Simulation summary

* K$_2$InIO$_6$ (No. 225): r2SCAN calculated bandgap energy 0.0 eV
* Li$_{31}$MnO$_8$SeCl$_{15}$ (No. 99): PBE0 calculated bandgap energy 5.1 eV
* plutonium chloride PuCl$_5$ (No. 15): HSE06 calculated bandgap energy 2.0 eV
* Pb4La2SnTe9 (C2/m): HSE06 calculated bandgap energy 0.0 eV
* WONH (P3m1): HSE06 calculated bandgap energy 2.1 eV
* Ta12Sb3Se2 (Cmmm): r2SCAN calculated bandgap energy 0.0 eV
* magnesium manganese molybdenum oxide MgMnMo$_3$O$_8$ (No. 186): r2SCAN+U calculated bandgap energy 2.2 eV
* AgCu2TaTe2S2 (P2): DD-r2SCANH with spin-orbit coupling calculated bandgap energy 2.2 eV
* strontium lanthanum indium sulfide SrLaInS$_4$ (No. 62): an optimally tuned hybrid with spin-orbit coupling calculated bandgap energy 2.9 eV
* HoWO4Cl (P4/nmm): GW (G0W0 from r2SCAN) (remark: 4f levels left out) calculated bandgap energy 7.0 eV
* La8YGa7O24 (R-3): HSE06 calculated bandgap energy 5.8 eV
* α-SnS: HSE06 with spin-orbit coupling calculated bandgap energy 1.1 eV [expt.: band gap = 1.1 eV (herzenbergite, indirect)]
* calcium rhodium phosphide CaRh$_2$P (No. 63): r2SCAN calculated bandgap energy 0.0 eV
* ScTiNb$_2$C$_3$N (No. 129): r2SCAN calculated bandgap energy 0.0 eV
* Na$_7$CuSi$_8$O$_8$N$_8$ (No. 1): HSE06 calculated bandgap energy 4.2 eV
* Li$_{24}$Hf$_{12}$AsN$_{23}$ (No. 146): HSE06 calculated bandgap energy 2.4 eV
* Nb$_{18}$Sb$_{11}$Te$_{31}$ (No. 156): r2SCAN+rVV10 calculated bandgap energy 0.0 eV
* Bi$_2$Sc$_2$HfSnO$_{12}$ (No. 35): HSE06 calculated bandgap energy 2.8 eV
* chromium vanadium oxide CrVO$_3$ (No. 148): HSE06 calculated bandgap energy 2.7 eV
* Na$_3$Ge$_5$TaO$_{14}$ (No. 150): HSE06 calculated bandgap energy 4.5 eV
* ordered Ga$_{0.5}$Al$_{0.5}$Sb$_{0.75}$As$_{0.25}$ (No. 115): r2SCAN+rVV10 calculated bandgap energy 0.7 eV
* Sr$_7$Si$_{21}$N$_{32}$ (No. 6), start: HSE06: G0W0 from HSE06 with spin-orbit coupling calculated bandgap energy 4.0 eV
* RbAu intermetallic (No. 63): HSE06 calculated bandgap energy 0.3 eV
* potassium platinum gallium germanide KPtGa$_4$Ge$_2$ (No. 123): r2SCAN+rVV10 calculated bandgap energy 0.0 eV
* silver tungsten oxide Ag$_2$W$_2$O$_7$ (No. 2): HSE06 calculated bandgap energy 2.9 eV
* wadeite-type Rb$_2$SnSi$_3$O$_9$: DD-RSH-CAM with spin-orbit coupling calculated bandgap energy 8.6 eV
* barium copper niobium oxide Ba$_2$CuNbO$_6$ (No. 225): HSE06 calculated bandgap energy 2.0 eV
* vanadium tungsten oxide V$_2$WO$_8$ (No. 164): r2SCAN+D4 calculated bandgap energy 2.1 eV
* ordered In$_{0.25}$Al$_{0.75}$Sb (No. 31): HSE06 calculated bandgap energy 1.4 eV
* MoZn (Cmme): PBEsol calculated bandgap energy 0.0 eV
* HfLu₃K₃RbO₇N (Pmn2₁, #31): r2SCAN calculated bandgap energy 3.3 eV
* ZnAl$_3$GeN$_5$ (No. 4): HSE06 calculated bandgap energy 4.6 eV